Relaxed structures from a DFT study of an As vacancy near the interface of Al2O3 on In0.5Ga0.5As(110)

They can include metastable forms and reference structures, such as a clean host or a free molecule. Learned potentials proposed many of the starting structures, and made any amorphous part.

A periodic cell (Al60As53Ga30H4In24O90, charge -2, net moment 1 μB), relaxed in r2SCAN:
261
Lattice="11.849 0 0 0 12.4576 0 0.4713 -0.3127 30.4117" pbc="T T T"
As 1.652 4.071 0.168
As 1.649 8.185 0.192
As 7.384 8.253 0.19
As 1.636 12.37 0.336
As 7.834 4.146 0.452
Ga 3.104 6.13 0.5
Ga 9.097 1.907 0.659
Ga 8.922 6.453 0.685
Ga 8.953 10.042 0.725
As 7.741 12.281 0.812
Ga 2.752 2.031 0.891
Ga 2.752 10.243 0.854
H 8.54 12.295 2.1
In 0.24 4.07 2.393
In 0.295 8.167 2.448
In 6.128 4.104 2.527
In 6.08 8.152 2.488
In 0.187 12.299 2.539
As 4.46 2.053 2.641
As 4.446 6.104 2.591
As 10.456 6.148 2.576
As 4.419 10.194 2.643
As 10.455 10.187 2.645
As 10.497 1.974 2.655
In 5.858 12.338 2.737
As 1.699 4.029 4.613
As 7.675 4.01 4.645
As 1.75 8.132 4.632
As 7.642 8.145 4.612
Ga 9.017 1.923 4.69
Ga 3.074 1.963 4.734
Ga 3.138 6.064 4.681
Ga 9.053 6.092 4.668
Ga 3.08 10.22 4.741
Ga 9.008 10.218 4.673
As 1.731 12.31 4.677
As 7.613 12.305 4.71
In 0.128 3.966 6.731
As 4.466 6.03 6.744
In 0.119 8.128 6.695
In 6.058 8.114 6.73
As 10.37 10.21 6.718
As 4.444 1.909 6.793
As 10.362 1.895 6.765
In 6.078 3.967 6.757
As 10.373 6.047 6.755
As 4.467 10.203 6.773
In 0.128 12.286 6.773
In 6.049 12.294 6.839
As 1.735 8.097 8.749
As 1.7 3.921 8.836
Ga 3.066 6.003 8.796
As 7.639 8.109 8.811
Ga 3.089 10.191 8.847
Ga 9.007 10.191 8.8
Ga 3.092 1.845 8.902
Ga 9.008 1.873 8.877
As 7.632 3.945 8.861
Ga 9.001 6.027 8.856
As 1.696 12.249 8.871
As 7.639 12.261 8.905
As 4.418 6.003 10.842
In 11.993 8.101 10.833
As 10.352 10.139 10.829
In 5.988 3.896 10.945
In 11.923 3.921 10.935
As 10.347 6.019 10.922
In 6.008 8.084 10.888
As 4.452 10.185 10.905
As 4.45 1.775 10.99
As 10.338 1.831 10.954
In 11.967 12.208 11.008
In 6.153 12.183 11.104
Ga 3.013 6.075 12.877
As 1.737 3.946 12.964
Ga 8.894 5.914 12.988
As 7.551 7.985 12.979
As 1.639 8.148 12.962
Ga 3.048 10.205 12.962
Ga 3.001 1.784 13.059
Ga 8.968 1.763 13.075
As 7.545 3.84 13.05
Ga 9.27 9.81 13.082
As 7.775 12.031 13.205
As 1.574 12.185 13.186
In 11.333 8.663 14.588
As 10.366 6.129 14.943
As 10.547 1.831 14.956
In 11.958 4.019 15.015
As 4.269 6.087 14.988
As 4.479 10.242 15.039
As 4.417 1.853 15.148
In 5.875 3.996 15.121
In 5.969 8.092 15.098
In 11.444 11.754 15.201
In 6.225 -0.15 15.405
Ga 2.372 6.423 16.578
Ga 2.674 10.004 16.707
Ga 9.232 10.451 16.731
As 0.877 8.345 16.836
As 7.835 3.888 16.944
Ga 2.781 1.944 16.999
Ga 8.946 6.066 16.95
As 1.595 12.262 16.995
Ga 9.438 1.912 17.136
As 7.63 8.125 17.138
As 1.426 4.181 17.303
As 7.853 0.035 17.493
O 3.35 6.731 18.21
H 3.364 9.455 18.162
H 7.226 3.869 18.341
O 10.423 10.031 18.316
O 10.655 2.806 18.409
O 9.923 5.564 18.809
O 3.414 1.504 18.904
O 4.932 4.175 19.05
Al 11.235 4.399 18.961
O 10.455 0.478 19.115
Al 11.044 11.382 19.229
Al 2.127 0.188 19.299
Al 3.732 5.418 19.303
Al 3.811 8.065 19.296
O 5.236 9.149 19.529
Al 7.063 8.527 19.554
Al 9.756 9.174 19.715
O 8.076 9.95 19.666
O 0.821 11.251 19.842
Al 11.139 1.851 19.92
Al 4.006 2.795 19.946
O 8.791 7.734 19.864
O 6.298 11.654 20.066
O 1.105 1.441 20.239
O 2.78 4.186 20.202
Al 8.995 6.096 20.212
O 3.265 11.327 20.228
Al 6.217 4.135 20.279
O 4.532 6.68 20.305
O 2.291 8.447 20.317
O 5.921 2.412 20.382
O 0.739 5.818 20.445
Al 4.918 10.674 20.355
O 7.331 5.484 20.477
Al 1.946 10.171 20.565
Al 6.337 0.784 20.707
O 10.958 3.664 20.672
O 11.283 8.596 20.713
Al 8.138 11.29 20.723
O 10.079 10.798 20.789
Al 0.822 7.49 20.9
O 8.059 0.623 21.1
O 6.715 8.037 21.349
Al 1.664 4.708 21.46
Al 5.87 6.453 21.472
O 3.553 2.228 21.644
O 10.69 1.289 21.7
Al 1.86 1.871 21.756
O 5.384 4.632 21.803
O 9.839 6 21.841
Al 11.199 10.017 21.973
O 5.287 0.506 22.058
O 5.013 10.264 22.125
Al 9.03 1.493 22.219
Al 10.254 4.275 22.186
O 1.217 10.022 22.174
O 7.778 10.57 22.377
O 1.15 3.281 22.498
Al 6.498 9.316 22.522
O 8.779 3.23 22.593
O 2.62 5.514 22.711
O 0.587 7.182 22.735
O 1.441 0.579 22.933
Al 4.841 2.063 22.942
Al 11.496 0.494 23.041
Al 10.64 7.237 22.963
O 5.16 6.707 23.071
O 10.43 8.962 23.201
Al 4.799 11.702 23.227
Al 4.329 5.118 23.265
O 11.067 11.319 23.307
O 8.953 0.521 23.706
O 11.15 4.454 23.692
Al 1.983 9.738 23.724
O 2.911 8.264 23.847
O 6.483 2.074 23.863
Al 1.974 6.703 23.9
Al 7.981 11.459 23.92
O 4.309 3.508 24
O 4.12 0.83 24.129
Al 7.645 3.402 24.083
O 3.217 10.992 24.122
O 6.186 8.79 24.162
O 6.287 11.787 24.2
Al 0.491 3.068 24.266
O 11.215 1.625 24.364
Al 4.557 7.721 24.369
Al 2.379 0.628 24.453
O 6.953 4.84 24.644
O 10.144 6.776 24.597
Al 10.736 10.117 24.6
O 2.089 2.307 24.933
O 3.649 6.1 24.885
O 0.719 9.76 24.925
O 8.882 10.37 24.96
Al 6.073 0.808 25.225
Al 9.544 1.359 25.213
Al 11.256 5.407 25.23
O 8.857 3.003 25.337
O 0.936 6.46 25.388
Al 3.722 2.864 25.528
O 12.113 3.91 25.831
Al 6.58 8.577 25.884
O 2.082 -0.119 26.023
O 7.747 0.58 25.961
Al 3.333 11.086 25.959
O 7.551 7.08 26.068
Al 9.303 7.096 26.135
O 4.847 8.248 26.101
O 5.037 1.873 26.312
Al 6.878 5.381 26.282
O 4.932 11.489 26.319
O 10.79 10.376 26.382
Al 3.815 5.679 26.611
O 3.023 4.055 26.703
O 10.234 5.715 26.744
O 2.539 9.773 26.826
Al 0.673 10.002 26.771
Al 9 10.164 26.782
O 10.12 1.487 26.868
O 7.159 9.879 26.922
Al 9.011 3.114 27.144
O 5.401 5.511 27.075
Al 1.212 6.873 27.135
Al 1.351 3.727 27.215
O 9.473 8.428 27.274
O 2.931 7.024 27.414
O 7.759 4.373 27.478
Al 3.769 8.626 27.497
O 12.175 8.33 27.581
Al 7.934 0.407 27.72
Al 5.77 10.785 27.692
Al 1.781 0.392 27.783
O 0.963 2.04 27.794
O 0.78 5.319 27.94
O 0.524 11.528 27.947
O 9.092 11.535 27.973
Al 4.975 1.277 28.062
Al 11.109 1.919 28.24
O 6.296 -0.061 28.286
O 3.401 0.634 28.257
O 8.075 2.053 28.27
O 10.427 3.569 28.306
Al 10.89 5.267 28.333
O 4.774 9.613 28.489
Al 10.685 8.299 28.613
Al 10.746 11.533 28.777
Al 6.983 3.379 28.852
O 5.457 2.639 28.992
O 10.54 6.652 29.342
O 10.725 0.76 29.494
O 10.6 9.861 29.476
H 4.637 5.819 29.756

A periodic cell (Al60As53Ga30H4In24O90, charge -1), relaxed in r2SCAN:
261
Lattice="11.849 0 0 0 12.4576 0 0.4713 -0.3127 30.4117" pbc="T T T"
As 1.644 4.062 0.173
As 1.644 8.177 0.192
As 7.377 8.25 0.19
As 1.628 12.36 0.344
As 7.829 4.141 0.454
Ga 3.096 6.121 0.501
Ga 9.09 1.903 0.661
Ga 8.914 6.451 0.688
Ga 8.945 10.041 0.727
As 7.733 12.278 0.815
Ga 2.738 2.022 0.904
Ga 2.74 10.235 0.865
H 8.532 12.29 2.103
In 0.23 4.06 2.394
In 0.286 8.158 2.443
In 6.12 4.092 2.524
In 6.072 8.141 2.484
In 0.178 12.289 2.543
As 4.44 6.092 2.592
As 10.449 6.139 2.58
As 10.448 10.177 2.648
As 4.451 2.043 2.653
As 10.49 1.964 2.659
As 4.413 10.182 2.651
In 5.848 12.328 2.735
As 1.692 4.014 4.615
As 7.668 3.993 4.644
As 1.743 8.116 4.627
As 7.637 8.13 4.608
Ga 3.064 1.948 4.742
Ga 9.01 1.908 4.689
Ga 3.13 6.049 4.677
Ga 9.044 6.075 4.666
Ga 3.071 10.205 4.743
Ga 8.999 10.205 4.669
As 1.723 12.295 4.683
As 7.606 12.291 4.709
In 0.123 3.947 6.729
In 6.071 3.945 6.748
As 4.464 6.008 6.739
In 0.106 8.105 6.679
In 6.05 8.094 6.716
As 10.363 10.192 6.715
As 4.437 1.888 6.805
As 10.356 1.877 6.768
As 10.362 6.023 6.758
As 4.463 10.185 6.775
In 0.12 12.268 6.773
In 6.044 12.275 6.832
As 1.741 8.071 8.722
As 1.702 3.898 8.834
Ga 3.068 5.979 8.785
Ga 8.986 5.999 8.849
As 7.631 8.086 8.8
Ga 3.086 10.168 8.841
Ga 8.992 10.168 8.783
Ga 3.084 1.817 8.909
Ga 9.002 1.853 8.871
As 7.612 3.914 8.866
As 1.69 12.224 8.876
As 7.632 12.241 8.905
As 4.426 5.981 10.835
In 12 8.064 10.79
As 10.371 10.111 10.794
In 5.964 3.854 10.945
In 11.929 3.898 10.924
As 10.348 5.991 10.909
In 6.009 8.068 10.874
As 4.439 10.162 10.912
As 4.421 1.726 11.024
As 10.337 1.812 10.951
In 11.96 12.191 11.002
In 6.151 12.151 11.1
Ga 3.047 6.039 12.874
As 7.587 7.979 12.95
As 1.66 8.101 12.912
As 7.542 3.818 13.037
As 1.748 3.92 12.958
Ga 8.895 5.886 12.958
Ga 9.323 9.787 13.027
Ga 3.037 10.177 12.966
Ga 2.968 1.739 13.098
Ga 8.964 1.744 13.057
As 7.793 12 13.191
As 1.504 12.117 13.226
In 11.387 8.534 14.519
As 10.377 6.069 14.916
As 10.524 1.843 14.96
In 12 3.99 15.018
As 4.305 6.103 14.99
As 4.482 10.237 15.03
In 5.886 3.998 15.108
In 6.012 8.118 15.057
As 4.425 1.852 15.159
In 11.374 11.79 15.328
In 6.228 -0.155 15.369
Ga 2.394 6.426 16.569
Ga 2.682 9.994 16.695
As 0.881 8.344 16.806
Ga 9.253 10.565 16.843
As 7.843 3.963 16.944
Ga 2.788 1.96 17.006
Ga 9.006 6.126 16.953
As 1.618 12.256 16.987
As 7.732 8.255 17.071
Ga 9.445 1.978 17.151
As 1.443 4.189 17.305
As 7.834 0.083 17.482
O 3.36 6.736 18.204
H 3.36 9.454 18.155
H 7.212 3.933 18.326
O 10.439 10.064 18.337
O 10.67 2.848 18.42
O 9.946 5.602 18.81
O 3.41 1.512 18.895
Al 11.262 4.442 19
O 10.466 0.504 19.103
O 4.938 4.181 19.051
Al 2.125 0.194 19.305
Al 3.743 5.426 19.303
Al 3.815 8.073 19.29
Al 11.05 11.411 19.277
Al 7.082 8.569 19.544
O 5.255 9.157 19.497
Al 9.772 9.185 19.733
O 8.104 9.982 19.668
O 8.784 7.75 19.835
Al 11.14 1.875 19.928
Al 4.007 2.801 19.945
O 0.835 11.267 19.853
O 6.31 11.663 20.066
O 1.107 1.457 20.238
O 2.782 4.199 20.197
Al 8.997 6.114 20.213
O 3.275 11.325 20.211
Al 6.219 4.141 20.289
O 4.546 6.695 20.292
O 2.289 8.447 20.307
Al 4.93 10.678 20.345
O 5.926 2.415 20.374
O 0.724 5.81 20.423
O 7.334 5.497 20.46
Al 1.956 10.174 20.57
Al 6.336 0.79 20.722
O 10.946 3.679 20.688
O 11.287 8.605 20.707
O 10.096 10.815 20.807
Al 8.143 11.304 20.75
Al 0.818 7.486 20.896
O 8.061 0.636 21.105
O 6.723 8.056 21.333
Al 1.666 4.714 21.46
Al 5.876 6.47 21.469
O 3.553 2.234 21.639
O 10.689 1.294 21.7
Al 1.86 1.879 21.761
O 5.392 4.647 21.802
O 9.831 6.016 21.842
Al 11.214 10.022 21.991
O 5.273 0.504 22.054
O 5.016 10.261 22.111
Al 9.03 1.503 22.23
Al 10.237 4.288 22.201
O 1.227 10.022 22.177
O 7.785 10.576 22.386
O 1.149 3.292 22.498
Al 6.502 9.323 22.525
O 8.767 3.238 22.601
O 2.627 5.526 22.7
O 0.586 7.174 22.723
O 1.439 0.587 22.933
Al 11.492 0.502 23.048
Al 4.834 2.059 22.952
Al 10.641 7.238 22.977
O 5.161 6.722 23.062
O 10.437 8.965 23.203
Al 4.79 11.697 23.223
Al 4.337 5.128 23.269
O 11.077 11.323 23.317
O 8.958 0.523 23.709
O 11.147 4.467 23.696
Al 1.986 9.739 23.734
O 2.909 8.263 23.844
O 6.473 2.063 23.868
Al 1.977 6.704 23.899
Al 7.979 11.467 23.939
O 4.304 3.512 23.995
O 4.112 0.826 24.129
Al 7.626 3.396 24.096
O 3.227 10.984 24.125
O 6.19 8.793 24.161
O 6.279 11.78 24.19
Al 0.487 3.079 24.27
O 11.212 1.636 24.365
Al 4.558 7.729 24.367
Al 2.371 0.644 24.458
O 6.933 4.838 24.648
O 10.142 6.783 24.606
Al 10.737 10.12 24.609
O 2.087 2.322 24.932
O 3.655 6.102 24.88
O 0.717 9.758 24.929
O 8.884 10.368 24.964
Al 6.045 0.781 25.244
Al 9.54 1.364 25.219
Al 11.254 5.414 25.24
O 8.846 3.003 25.342
O 0.937 6.465 25.386
Al 3.721 2.878 25.531
O 12.109 3.916 25.835
Al 6.581 8.582 25.885
O 2.081 -0.111 26.021
O 7.738 0.564 25.958
Al 3.341 11.103 25.962
O 7.55 7.085 26.068
Al 9.301 7.102 26.146
O 4.845 8.26 26.095
O 5.025 1.88 26.316
Al 6.872 5.388 26.286
O 4.942 11.527 26.312
O 10.791 10.383 26.389
Al 3.813 5.688 26.612
O 3.019 4.067 26.705
O 10.233 5.722 26.752
O 2.543 9.788 26.824
Al 0.675 10.009 26.776
Al 9.001 10.169 26.789
O 10.115 1.49 26.872
O 7.157 9.889 26.92
Al 9.007 3.122 27.149
O 5.398 5.525 27.082
Al 1.21 6.881 27.137
Al 1.348 3.735 27.22
O 9.472 8.435 27.283
O 2.929 7.036 27.409
O 7.756 4.382 27.482
Al 3.768 8.636 27.493
O 12.176 8.338 27.585
Al 7.932 0.412 27.721
Al 5.772 10.8 27.689
Al 1.777 0.398 27.783
O 0.961 2.045 27.794
O 0.779 5.327 27.943
O 0.523 11.535 27.951
O 9.091 11.54 27.979
Al 4.967 1.285 28.069
Al 11.106 1.924 28.244
O 6.294 -0.05 28.292
O 3.398 0.63 28.263
O 8.067 2.059 28.266
O 10.425 3.575 28.31
Al 10.89 5.272 28.341
O 4.77 9.63 28.477
Al 10.686 8.304 28.621
Al 10.745 11.538 28.783
Al 6.976 3.385 28.853
O 5.448 2.649 28.995
O 10.539 6.656 29.35
O 10.719 0.766 29.5
O 10.598 9.866 29.484
H 4.629 5.809 29.758

A periodic cell (Al60As53Ga30H4In24O90, net moment 1 μB), relaxed in r2SCAN:
261
Lattice="11.849 0 0 0 12.4576 0 0.4713 -0.3127 30.4117" pbc="T T T"
As 1.667 4.101 0.158
As 1.654 8.212 0.188
As 7.379 8.264 0.198
As 1.648 12.407 0.321
As 7.831 4.149 0.444
Ga 3.115 6.162 0.499
Ga 9.089 1.912 0.664
Ga 8.915 6.46 0.685
Ga 8.952 10.041 0.741
Ga 2.751 10.274 0.846
As 7.741 12.285 0.812
Ga 2.767 2.067 0.889
H 8.547 12.299 2.096
In 0.245 4.096 2.378
In 0.299 8.19 2.443
In 6.136 4.131 2.522
In 6.08 8.178 2.492
In 0.19 12.327 2.517
As 4.471 2.08 2.644
As 4.453 6.129 2.596
As 10.461 6.171 2.575
As 4.423 10.222 2.639
As 10.503 2 2.653
As 10.466 10.211 2.656
In 5.865 12.363 2.73
As 7.688 4.046 4.643
As 1.711 4.062 4.603
As 1.761 8.163 4.629
As 7.657 8.18 4.613
Ga 3.083 1.998 4.724
Ga 9.028 1.96 4.687
Ga 3.147 6.097 4.681
Ga 9.065 6.126 4.663
Ga 3.088 10.253 4.729
Ga 9.02 10.254 4.683
As 1.744 12.344 4.654
As 7.628 12.341 4.702
In 0.145 4.01 6.713
In 6.094 4.011 6.746
As 4.484 6.073 6.75
In 0.134 8.167 6.686
In 6.076 8.155 6.72
As 10.389 10.251 6.738
In 0.142 12.331 6.736
As 10.379 1.94 6.771
As 4.465 1.951 6.785
As 10.392 6.087 6.754
As 4.485 10.242 6.763
In 6.065 12.332 6.816
As 1.723 3.977 8.826
Ga 3.094 6.058 8.796
Ga 9.03 6.073 8.844
As 1.75 8.142 8.751
As 7.669 8.15 8.807
Ga 3.108 10.229 8.821
Ga 9.023 10.236 8.814
As 1.732 12.301 8.825
Ga 3.113 1.909 8.875
Ga 9.026 1.928 8.873
As 7.653 4 8.859
As 7.666 12.31 8.885
In 0.167 8.137 10.828
In 6.036 3.974 10.946
In 11.947 3.977 10.906
As 4.437 6.066 10.868
As 10.367 6.068 10.93
In 6.057 8.127 10.877
As 4.496 10.219 10.874
As 10.395 10.196 10.859
In 11.991 12.286 10.919
As 4.498 1.859 10.962
As 10.357 1.891 10.97
In 6.158 12.245 11.04
Ga 3.028 6.117 12.892
Ga 3.11 10.213 12.909
Ga 3.09 1.914 13.02
As 1.736 4.003 12.961
Ga 8.954 5.969 13.008
As 7.611 8.048 12.995
As 1.642 8.21 12.977
As 1.751 12.275 12.994
Ga 8.992 1.823 13.087
As 7.588 3.905 13.075
Ga 9.243 9.95 13.06
As 7.77 12.11 13.152
In 11.419 8.792 14.656
In 11.772 11.904 14.903
As 10.565 1.825 15.015
In 11.988 4.042 15.033
As 4.301 6.09 14.995
As 10.43 6.205 14.971
In 5.95 8.116 15.033
As 4.463 10.251 15.032
As 4.432 1.916 15.149
In 5.955 4.022 15.173
In 6.159 -0.129 15.262
Ga 2.413 6.416 16.583
Ga 2.699 9.998 16.737
As 0.915 8.341 16.889
Ga 2.788 1.968 17.005
As 7.929 3.792 16.999
Ga 9.061 5.978 16.997
As 1.608 12.254 16.981
As 7.507 7.958 17.193
Ga 9.67 1.752 17.31
As 1.461 4.193 17.308
As 7.732 0.091 17.385
Ga 8.506 10.272 17.435
O 3.382 6.714 18.215
H 3.403 9.461 18.175
O 10.293 10.034 18.248
H 7.289 3.876 18.382
O 10.787 2.866 18.478
O 3.403 1.49 18.899
O 9.966 5.591 18.861
O 10.467 0.527 18.983
O 4.943 4.148 19.058
Al 11.339 4.484 19.105
Al 11.013 11.387 19.134
Al 2.125 0.173 19.299
Al 3.751 5.394 19.307
Al 3.818 8.036 19.317
O 5.237 9.131 19.544
O 8.056 9.951 19.543
Al 7.031 8.48 19.615
Al 9.808 9.134 19.729
O 0.773 11.21 19.783
O 8.779 7.75 19.924
Al 11.167 1.861 19.958
Al 4.005 2.774 19.955
O 6.291 11.619 20.069
O 2.776 4.173 20.201
Al 8.986 6.093 20.249
O 3.228 11.297 20.202
O 1.107 1.399 20.262
Al 6.222 4.105 20.298
O 4.544 6.658 20.314
O 2.277 8.401 20.299
O 5.924 2.379 20.379
O 0.682 5.74 20.391
Al 4.889 10.66 20.365
O 7.325 5.475 20.478
Al 1.904 10.131 20.525
O 11.32 8.595 20.645
Al 6.318 0.752 20.727
O 10.953 3.646 20.75
O 10.055 10.771 20.726
Al 8.101 11.25 20.72
Al 0.809 7.433 20.873
O 8.052 0.584 21.078
O 6.699 8.015 21.372
Al 1.654 4.664 21.471
Al 5.861 6.417 21.501
O 3.549 2.21 21.646
O 10.665 1.216 21.661
Al 1.864 1.835 21.785
O 5.384 4.604 21.812
O 9.818 5.981 21.866
Al 11.204 10.01 21.947
O 5.243 0.462 22.046
O 1.212 10.008 22.149
O 4.981 10.231 22.119
Al 9.012 1.456 22.216
Al 10.211 4.253 22.239
O 7.766 10.517 22.346
O 1.144 3.249 22.511
Al 6.459 9.293 22.547
O 8.751 3.189 22.6
O 2.612 5.496 22.692
O 0.571 7.125 22.691
O 1.425 0.544 22.945
Al 11.477 0.468 23.039
Al 4.824 2.023 22.966
Al 10.633 7.201 22.991
O 5.147 6.677 23.087
O 10.431 8.932 23.146
Al 4.764 11.665 23.232
Al 4.318 5.088 23.284
O 11.042 11.289 23.273
O 8.941 0.479 23.693
O 11.137 4.439 23.717
Al 1.974 9.714 23.712
O 2.891 8.231 23.828
O 6.457 2.013 23.864
Al 1.962 6.672 23.899
Al 7.97 11.419 23.91
O 4.287 3.474 24.006
O 4.097 0.786 24.133
Al 7.602 3.35 24.099
O 3.21 10.953 24.129
O 6.157 8.764 24.174
O 6.275 11.736 24.164
O 11.183 1.607 24.346
Al 0.474 3.043 24.29
Al 4.531 7.694 24.381
Al 2.355 0.606 24.473
O 6.922 4.803 24.636
O 10.139 6.771 24.62
Al 10.722 10.079 24.574
O 2.074 2.285 24.938
O 3.619 6.069 24.883
O 0.698 9.727 24.898
O 8.867 10.312 24.93
Al 9.507 1.319 25.218
Al 6.023 0.714 25.259
O 8.826 2.964 25.338
Al 11.245 5.385 25.259
O 0.919 6.443 25.383
Al 3.707 2.846 25.548
O 12.1 3.884 25.852
Al 6.561 8.547 25.895
O 2.061 -0.149 26.031
O 7.734 0.519 25.951
Al 3.334 11.078 25.97
O 7.536 7.054 26.067
O 4.824 8.222 26.106
Al 9.286 7.08 26.156
O 5.023 1.852 26.315
Al 6.86 5.354 26.276
O 10.775 10.364 26.348
O 4.947 11.517 26.285
Al 3.792 5.658 26.619
O 3.003 4.035 26.716
O 10.212 5.694 26.757
O 2.526 9.758 26.811
Al 0.655 9.991 26.757
Al 8.992 10.146 26.768
O 10.103 1.461 26.865
O 7.146 9.867 26.906
Al 8.998 3.096 27.144
O 5.382 5.489 27.063
Al 1.192 6.862 27.136
Al 1.335 3.71 27.247
O 9.459 8.42 27.283
O 2.91 7.008 27.415
O 7.744 4.354 27.473
Al 3.745 8.611 27.5
O 12.156 8.321 27.574
Al 7.933 0.385 27.72
Al 5.767 10.784 27.675
Al 1.766 0.361 27.809
O 0.953 2.014 27.808
O 0.759 5.312 27.944
O 0.501 11.5 27.948
O 9.088 11.509 27.969
Al 4.966 1.264 28.07
O 3.403 0.591 28.236
Al 11.094 1.894 28.238
O 6.291 -0.072 28.281
O 8.057 2.035 28.262
O 10.416 3.547 28.305
Al 10.871 5.249 28.348
O 4.751 9.627 28.459
Al 10.674 8.29 28.623
Al 10.732 11.516 28.792
Al 6.969 3.363 28.852
O 5.441 2.626 29.003
O 10.527 6.642 29.35
O 10.709 0.745 29.5
O 10.594 9.847 29.492
H 4.656 5.853 29.762
